At the optB88-vdW//rev-vdW-DF2 level, the reaction Hf(N(CH3)2)2(Cp)* → Hf(N(CH3)2)2* + (Cp)* on Hf/N-terminated HfN(100) (remark: this method puts whole depositions too far uphill) shows a reaction energy relative to isolated adsorbed species, without coadsorbate interactions of 0.07 eV. According to RPBE//r2SCAN+rVV10, the reaction O-AlEt2* + OH → O-AlEt(OH)* + Et (ligand's substitution by a radical; following O-H* + AlEt3 → O-AlEt2* + C2H6; the grafted Al is bonded to one O and one OH of the surface) on hydroxylated (0001) surface of α-Al2O3 with a bridging OH density of 15.3 nm⁻² (cell cross-section 1.37 nm² parallel to the surface) (remark: not checked against measurements; an electron probably moves on adsorption; the surface has already gained unpaired spins) has an adsorption energy prior to reaction, negative for binding of -1.81 eV. According to ωB97M-V//ωB97X-D3(BJ), the gas-phase dissociation LaPhCl2⁺ (rearranged) → LaPhCl + Cl⁺ (remark: not checked against measurements) has a 0 K dissociation energy of 10.92 eV. According to r2SCAN on PBEsol geometries, interstitial Cl at the 1/2⟨111⟩ edge dislocation in Ta in Im-3m (Burgers vector 1/2⟨111⟩, line along ⟨112⟩, glide plane (110), one defect per 8.0 Å of line) (remark: this method missed its lab check) has a defect–dislocation interaction energy, with attraction counted as positive of 1.39 eV. At the HSE level, the SiO2/4H-SiC(11-20) interface with one nearby C atom replaced by O (interface 1, 2.5 Å inside the 4H-SiC) (remark: one site in one model; shallow levels aren't counted) shows a thermodynamically stable charge state with EF at the 4H-SiC valence band maximum of 1 e and a q at EF = E_CBM (4H-SiC) of 0.00 e. According to HISS, O interstitial near the amorphous Al2O3/amorphous InGaZn4O7 interface (within amorphous InGaZn4O7, 6.4 Å off interface 2, attached to 3 In in charge state q = 0, to 3 In in charge state q = -2) (remark: one site in one model; a metastable level in HSE06; the glass itself may hold the carrier; the defect moves or rebonds away from this site; its depth differs with its charge; the same calculation in HSE06 missed its lab check) has a (0/-1) charge transition level above the VBM of amorphous InGaZn4O7 of 2.90 eV. At the HSE level, interstitial Cl near the interface of amorphous Al2O3 on amorphous InGa3Zn2O8 (1.3 Å into the amorphous InGa3Zn2O8 from interface 2, bonded to 1 Ga + 1 In + 1 Zn at charge +1, bonded to 1 Ga + 1 Zn at charge -1) (remark: one site in one model; includes a wider rearrangement of the stack; involves a charge at which the stack's own anions bond to each other; the defect moves or rebonds away from this site; not converged with the cell's size; this method missed its lab check) shows a spacing of the (q/q−1) and (q+1/q) charge transition levels, U_eff = ε(q/q−1) − ε(q+1/q), at q = 0 of -1.01 eV. At the PBEsol ΔSCF on r2SCAN+rVV10 geometries level, a C atom (in C2H5; bonded to 3 H and C) of reacted ZnEt2 (split into C2H5Zn (on Cu and O) and C2H5O (with O from the slab, with no bond to the surface)) on bare Cu2O(111) (coverage 0.81 per nm²) (remark: not checked against measurements; another termination may be more stable; the surface is metastable, as it has a lower form; includes a rearrangement of the slab; other products may be lower) shows a ΔBE(C 1s) relative to the C bonded to 3 H and C in gaseous diethylzinc of -0.03 eV. According to PW6B95-D3(BJ)//ωB97X-D3(BJ), the reactant adduct Zr(N(CH3)2)4···OH of the gas-phase abstraction leading to Zr(CH3NCH2)(N(CH3)2)3 + H2O (in the doublet electronic state) (remark: not checked against measurements) has a H(298 K) − ΣH(free reactants, 298 K) of -237.5 kJ mol⁻¹. At the HSE level, a chlorine atom occupying a carbon lattice site complexed with a phosphorus atom occupying a silicon lattice site (ClC–PSi) in 4H-SiC (4H polytype, charge +1, spin 1/2, on the hexagonal site of C and the hexagonal site of Si, about Cs symmetry, nucleus: Si with 4 C at 1.89 to 1.90 Å, 2.65 Å from the atom with the most spin) shows a net spin within the atom's Voronoi cell of 0.055 electrons, a local p-channel spin population (PAW-sphere projection) of 0.001 electrons and an integrated d spin density inside the atomic PAW sphere of 0.014 electrons. At the r²SCAN level, an In atom (neighbours O at 2.05, 2.15, 2.35 and 2.47 Å; H at 1.69 Å; nearest metal Ga at 3.12 Å; 1.69 Å from the defect) at an O vacancy holding one H (charge -1; as H on metal; the missing O was bonded to 2 In and 2 Ga; nearest metals Ga at 1.6 Å, Ga at 1.7 Å, In at 2.5 Å, In at 2.9 Å and In at 3.5 Å) in amorphous In-Ga-Zn oxide (In:Ga:Zn = 3:2:1) (remark: not checked against measurements; a learned potential made the glass; metals trap two of the electrons, and in HSE06 such forms are almost never as stable as charge +1; includes a lasting rearrangement of the glass; without the cell's charged background, about 0.2 eV higher per unit of positive charge; with the core hole its sign may differ) shows an initial-state ΔBE(In 1s) vs. the In mean in the defect-free film of 0.10 eV and an initial-state In 1s core-level binding energy shift relative to the same atom in the defect-free structure of -0.03 eV. According to HSE, a rhodium atom occupying a magnesium lattice site (RhMg) in rutile MgF2 in P42/mnm has a Rh–F nearest-neighbour bond length for charge -1 of 2.21 Å and a Rh dopant offset from the lattice site at q = -1 of 0.00 Å. According to HSE06-D3(BJ)//r2SCAN+rVV10, the etch step (*O)Si(OH)3 + H2O(g) → *OH + Si(OH)4(g) (H2O breaking the last Si-O back bond, with a neighbouring group of the surface as the proton's relay; once the site has reacted with 1 H2O) on amorphous SiO2 surface bearing 4.1 OH per square nanometre (initial d(Si–O) = 1.61, 1.62, 1.63, 1.64 Å at one Si site, 1.45 nm² supercell) (remark: r2SCAN+rVV10 missed its lab check on barriers; a higher saddle may lie on the way; one patch of a glass that a learned potential made; one site of one small amorphous model; the surface is metastable, as it has a lower form) has a reaction barrier with respect to the adsorbed reactant of 1.45 eV and an overall energy barrier, desorption included (largest energy rise from any state to any later state) of 1.59 eV. According to RPBE//rev-vdW-DF2, the reaction H2* + Cl* → HCl* + H* on Ni-terminated δ-Ni2Si(100) (axes b < a < c) precovered with 5.7 Cl per nm² (1.05 nm² of surface per periodic cell) has an activation energy relative to the separately adsorbed reactants of 1.02 eV. At the DD-PBE0 on HSE06 geometries level, Au on Ga's site in beta-Ga2O3 in C2/m (charge +1, spin 1/2, on the Ga site with 6 O at a mean 2.00 Å, about C1 symmetry, nucleus: Au with 6 O at 1.99 to 2.25 Å, part of the defect and with the most spin) shows a net spin within the atom's Voronoi cell of 0.395 electrons. At the HSE level, an aluminum atom occupying a hafnium lattice site complexed with a nitrogen atom occupying an oxygen lattice site (AlHf–NO) in HfZrO4 in Pc (polar orthorhombic phase, Hf and Zr in alternate (001) planes, charge +3, spin 1/2, on the O site with 2 Hf and 1 Zr at a mean 2.11 Å, about C1 symmetry, nucleus: N with 2 O at 1.32 to 1.34 Å and 1 Al at 1.94 Å, part of the defect and with the most spin) shows a local p-channel spin population (PAW-sphere projection) of 0.412 electrons. At the HSE level, Rh on Sn's site in rutile SnO2 in P42/mnm (in its lowest form at each charge) (remark: the supercell may bias an open shell's anisotropy; not checked against measurements) shows a linear strain dependence of the formation energy under in-plane biaxial tension on (001), defect charge +1, Fermi level pinned at the valence band edge of 104 meV/% and a rate of change of formation energy with axial tensile strain, stress applied along [100] only, charge +1, electron chemical potential at the valence band maximum of 22 meV/%. At the ωB97M(2) with measured sublimation enthalpies and rev-vdW-DF2's formation energy of the solid level, the reaction Ni(iPr-dad)2(g) + 2 SiH3CH3(g) → NiSi2(s) + 2 iPr-dad(g) + C2H2(g) + 5 H2(g) (iPr-dad: 1,4-diisopropyl-1,4-diazabutadiene) (remark: the same calculation in ωB97M-V missed its lab check) shows a ΔrH(298 K) of 2.82 eV. According to r2SCAN+rVV10, a Ge atom (in Cl3Ge; bonded to 3 Cl, and to O of the surface) of reacted GeCl4 (split into Cl3Ge (on O and Zr) and Cl (on Zr)) on pristine monoclinic ZrO2(-111) (surface coverage 0.75 nm⁻²) (remark: other products may be lower) has a length of the shortest germanium–chlorine bond of 2.10 Å, a length of the longest germanium–chlorine bond of 2.18 Å, a r(Ge_ads–O_surf) of 1.72 Å and a vertical offset Δz from the highest non-H atom of the pre-adsorption surface of 1.7 Å. At the r²SCAN level, hydrogen interstitial in melt-quenched amorphous InGaZnO4 (270 K/ps) (N = 168 atoms, sample 8, EF − E_CBM = 0, with respect to ½H2) (remark: a learned potential made the glass; the activation energy is too high, to judge by measurements) shows a combined formation (lowest) and long-range migration energy, E_f + Eb, in the +1 charge state of -0.02 eV. According to PW6B95-D3(BJ)//ωB97X-D3(BJ), the post-reaction complex of the gas-phase protolysis PtF6 + (CH3)2NNH2 → Pt(CH3N(CH3)NH)F5 + HF (triplet multiplicity) (remark: not checked against measurements; strong spin-orbit coupling is left out) has a H(298 K) − ΣH(free reactants, 298 K) of -393.0 kJ mol⁻¹. According to PW6B95-D3(BJ)//ωB97X-D3(BJ), the reactant complex of the gas-phase protolysis Rh(hfac)(CO)2 + N2H4 → Rh(NH2NH)(CO)2 + Hhfac (singlet; Hhfac: hexafluoroacetylacetone (enol), hfac: hexafluoroacetylacetonate) (remark: not checked against measurements) has a H(298 K) − ΣH(free reactants, 298 K) of -27.4 kJ mol⁻¹. According to r2SCAN ΔSCF on r2SCAN+rVV10 geometries, a surface Ti atom (bonded to 5 O, and to N of the adsorbate; 1.5 Å below the adsorbate-free surface's top heavy atom) beside intact adsorbed imidazole on hydroxylated anatase TiO2(001) surface (4.7 terminal OH/nm²) (surface coverage 0.78 nm⁻²) (remark: the real surface's full reconstruction is left out; its calibration, in a metal, may not carry over; less sure for a transition metal in a compound) has an EB(Ti 2p3/2) (adsorbate-free surface E_vac = 0, calibrated to one experimental line) of 463.48 eV. At the ωB97M-V/SMD//B3LYP-D4 with 12 explicit outer waters level, the ionization of [Ni(C2H3N3)2(H2O)4]²⁺ in water to H⁺ and the conjugate base [Ni(C2H2N3)(C2H3N3)(H2O)4]⁺ (ligand, in any protonation state: 1,2,4-triazole) (remark: this method missed its lab check; the method's mean absolute error on like measurements is 1.6 log units) shows a dissociation constant (pKa, 25 °C) of 8.6 and a standard molar Gibbs energy of reaction at 25 °C of 48.8 kJ mol⁻¹. At the GGA-PBEsol level, the band of the antisymmetric N-C stretch of CH3 bonded to N (the highest in wavenumber of 3 such; one mode per cell) at the reacting site after the step HfCp(NMe2)3 → Hf(C5H5)(NMe2)2* + NMe2* on bare Si(100), with buckled dimers (p(2×2)) (1.2 nm² cell) (remark: not checked against measurements; the product may have lower forms; rough, from few k-points) shows a sum of the two in-plane components of the infrared intensity per cell of 190 km/mol. According to r²SCAN, an aluminum atom occupying a lanthanum lattice site complexed with a nitrogen atom occupying an oxygen lattice site (AlLa–NO) in A-La2O3 (most stable configuration of each charge state) (remark: its two charges lie on unlike sites or axes; not checked against measurements) has an ε(4+/2+) − Ev of 1.08 eV, a dε(+4/+2)/dP, referenced to the VBM of -32 meV/GPa and a pressure coefficient of EC − ε(+4/+2) of 34 meV/GPa. According to r²SCAN, Br at the Mo Σ3 (111) symmetric tilt GB with [1-10] tilt axis (bcc) (one impurity atom per 0.69 nm²) (remark: this method missed its lab check) has a minimum segregation energy over all sites, relative to a substitutional site in bulk Mo (negative if bound) of -1.45 eV. According to GGA-PBEsol, Rh65Ti35 in the amorphous state (from a melt-quench simulation) (remark: one sample is partly crystalline; a learned potential made the glass) has a typical distance from Ti to the nearest atom of the same element of 2.99 Å, a typical Ti-to-nearest-Rh distance of 2.45 Å and a typical distance from Rh to the nearest atom of the same element of 2.63 Å. At the transition-state theory with Eckart tunneling on PW6B95-D3(BJ)//ωB97X-D3(BJ) level, the insertion reaction AlF3 + SiHCl → Al(SiHClF)F2 in the gas phase (remark: the same calculation in ωB97M-V missed its lab check on rates; in ωB97M-V at 300 °C it's limited by collisions, so only an upper bound; overstated, as the saddle lies below the reactants; may be far slower at low pressure) shows a decadic logarithm of the reaction rate constant in cm³ per molecule per second at 100 °C in the high-pressure limit of -9.4, a decadic logarithm of the reaction rate constant in cm³ per molecule per second at 200 °C in the high-pressure limit of -9.4, a decadic logarithm of the reaction rate constant in cm³ per molecule per second at 300 °C in the high-pressure limit of -9.3 and a decadic logarithm of the reaction rate constant in cm³ per molecule per second at 400 °C in the high-pressure limit of -9.3. According to rev-vdW-DF2, the reaction NiCp2(g) + 20 N2O(g) → Ni(s) + 10 CO2(g) + 5 H2(g) + 20 N2(g) (remark: this method missed its lab check, putting depositions too far uphill) has a reaction energy (electronic) of -47.12 eV, a ΔrG at 200 °C, pi = 1 bar for every gas of -58.13 eV, a ΔrG at 300 °C, pi = 1 bar for every gas of -60.07 eV and a ΔrG at 400 °C, pi = 1 bar for every gas of -62.07 eV. According to harmonic transition-state theory on RPBE//rev-vdW-DF2, *C6H6 + *O → *cyclo[CCHCHCHCHCH] + *OH on the (100) facet of Ir has a log10 of the forward rate constant in s⁻¹ at 200 °C, per site at unit coverages of 0.7, a log10 of the forward rate constant in s⁻¹ at 300 °C, per site at unit coverages of 2.7, a log10 of the forward rate constant in s⁻¹ at 400 °C, per site at unit coverages of 4.1 and a log₁₀(k_−1/s⁻¹), reverse step, per site with θ = 1 for each reacting adsorbate, T = 300 °C of 8.4. At the LAK on r2SCAN geometries level, an In atom (bonded to 4 O and 1 H; to 5 O without the defect; 1.82 Å from the defect) at an O vacancy with one H 2.2 Å away (charge -1; as H on metal; the missing O was bonded to 2 In and 1 Zn; the metals nearest to the vacant site are Zn at 1.7 Å, In at 2.0 Å, In at 2.4 Å, Zn at 2.9 Å and Ga at 3.5 Å) in amorphous mixed oxide of indium, gallium and zinc in the atomic proportions 2:1:2 (remark: such values missed their lab check, which had only other elements; a learned potential made the glass; metals trap two of the electrons, and in HSE06 such forms are almost never as stable as charge +1) shows a ¹¹⁵In quadrupolar coupling constant C_Q of 263 MHz.